First-principles data

When Al4As3Sb (space group R3m) (-1% biaxial strain in the (0001) plane) is calculated with PBE+D3(BJ), the cell volume per atom is 24 Å3/atom.

We ran PBE on wurtzite BeS (space group P6_3mc) and found that its E − E_ZB is 6.30 meV per atom.

We ran PBE on Mg3CdZn2O6 (space group Cm) (+2% (001) biaxial strain, out-of-plane dimension fixed) and found that its mean nearest-neighbor separation is 2.034 Å, its minimum first-shell coordination distance d_min of O is 1.985 Å and its maximum distance from O to its first-shell neighbors is 2.240 Å.

When AgAl (space group P-6m2) (+0.8% equibiaxial strain in (0001)) is calculated with revPBE+D3(BJ)+SOC, the D(E) averaged from about 0.2 eV below to about 0.2 eV above E_F is 0.239 states/eV per atom and the avg. Fermi velocity v_F is 9.686 10⁵ m/s.

We ran r2SCAN on HCoSe2 (space group Cmcm) (at 2.5 gigapascals) and found that its a-axis length is 3.530 Å, its b-axis lattice constant is 15.34 Å, its lattice parameter c is 4.721 Å, its mass density is 5.661 g/cm³, its mean nearest-neighbor separation is 2.042 Å and its minimum first-shell coordination distance d_min of H is 1.734 Å.

When TaNbO5 (space group Pm) (+3% equibiaxial strain in (001)) is calculated with PET-OMat-S (machine-learned potential), the E_strained − E_unstrained is 33.73 meV per atom and the average in-plane stress (tensile positive) is 12.09 GPa.

When AlF3 (space group Pm-3m) (+1.5% (111) biaxial strain, out-of-plane dimension fixed) is calculated with PBEsol, the static relative permittivity is 5. Measurements on unstrained AlF3 (R-3c) find a static permittivity of 6.

When Mo2Co (space group Fm-3m) is calculated with LDA, the cell volume per atom is 15 Å3/atom.